Calculated properties

* Bi2Rb3Br3Cl6 (space group #150): r²SCAN+rVV10 effective mass of holes in the a–b plane 2.5 m0, m_h* (∥ c) 0.64 m0
* FrCu3SeS (space group P3m1): r²SCAN+rVV10 effective mass of holes in the a–b plane 0.73 m0, m_h* (∥ c) 2.3 m0
* NiCu2Ba2F12 (space group #2): r²SCAN+U hole effective mass at 13° from the b axis 2.8 m0, effective mass of holes at an angle of 27° to [1−11] 6.3 m0, m_h* (16° from c*) 25 m0
* BaAlB4O8(OH)·H2O (space group C2/c): DFT (r2SCAN) hole effective mass at 2 degrees from the crystallographic a direction 8.2 m0, b-axis hole mass m_h,b 18 m0, m_h* (2° from c*) 47 m0
* C19H18O3 (space group #2): r²SCAN+rVV10 hole effective mass at 5° from the b axis 7.2 m0, effective mass of holes at an angle of 17° to [10−1] 19 m0, m_h* (23° from c*) 44 m0
* InTl2Cl3 (space group #63): r²SCAN+rVV10 b-axis hole mass m_h,b 1.1 m0, m_h* (∥ c) 1.3 m0, m_h* (∥ a) 2.6 m0
* TbLiO2 (space group #62): DFT (r2SCAN) b-axis hole mass m_h,b 3.0 m0, m_h* (∥ a) 4.0 m0, m_h* (∥ c) 5.8 m0
* PuK2O2F4 (space group #12): DFT (r2SCAN) b-axis hole mass m_h,b 16 m0
* CdCaTl2Cl6 (space group #99): r²SCAN+rVV10 effective mass of holes in the a–b plane 6.1 m0, m_h* (∥ c) 1.6 m0
* HgCdTe2 (space group Cm): r²SCAN+rVV10 b-axis hole mass m_h,b 0.67 m0, hole effective mass m_h* at 2° from [001] 0.70 m0, hole effective mass at 2° from the normal to the bc plane 1.0 m0
* C20H13NO2 (space group #4): r²SCAN+rVV10 hole effective mass at 15 degrees from the crystallographic a direction 3.6 m0, b-axis hole mass m_h,b 6.5 m0, m_h* (15° from c*) 19 m0
* MoPaO5 (space group #15): DFT (r2SCAN) b-axis hole mass m_h,b 1.4 m0, hole effective mass m_h* at 7° from [001] 1.7 m0, hole effective mass at 7° from the normal to the bc plane 24 m0
* Np2MgCs2Se6 (space group #12): r²SCAN+rVV10 b-axis hole mass m_h,b 5.6 m0, hole effective mass at 4 degrees from the crystallographic a direction 11 m0, m_h* (4° from c*) 37 m0
* C20H22N4O6 (space group #2): r²SCAN+rVV10 hole effective mass at 4 degrees from the crystallographic a direction 1.9 m0, effective mass of holes at an angle of 10° to [1−1−1] 8.5 m0, effective mass of holes at an angle of 14° to [01−1] 12 m0
* RhAuSr2O6 (space group #12): DFT (r2SCAN) m_h* (∥ c) 1.7 m0, b-axis hole mass m_h,b 3.2 m0, hole effective mass along a* 21 m0
* Rb2O2F2 (space group #14): DFT (r2SCAN) m_h* (∥ c) 2.3 m0, b-axis hole mass m_h,b 2.4 m0